First-principles data

1. amorphous SiO2 with 4.1 OH per nm², band of the antisymmetric Si-O stretch of OH bonded to Si (mixed with the bend of OH bonded to Si; Si-O stretch of OH bonded to Si; one mode per cell), 1.5 nm² cell: rev-vdW-DF2 (remark: such values missed their lab check in r2SCAN+rVV10; one small patch, and a learned potential made the glass) harmonic frequency ω 1032 cm-1